With PET-MAD-S 1.6 (machine-learned potential), we obtain for Ga3PAsSb (P3m1) (P3m1 order with 8% unlike pairs) a volume per atom of 23.9 Å³/atom.

With MACE-MPA-0 (machine-learned potential), we obtain for Mo5Co (Cmmm) a volume per atom of 14.9 Å³/atom.

With r2SCAN, we obtain for Ru3YSi2 (P6/mmm) (+1% biaxial strain in the (10-10) plane) a lattice constant c of 3.634 Å, a density of 7.690 g/cm^3, a mean distance to the closest neighbouring atom of 2.543 Å, a distance from silicon to the closest atom in its first coordination shell of 2.415 Å, a longest center-to-vertex distance in the Si coordination polyhedron of 2.425 Å and a strain component in the direction normal to (10-10) of -0.944 %.

Calculations on TeSe (Fm-3m) with PET-OMAD-S (machine-learned potential) yield a volume per atom of 26.1 Å³/atom.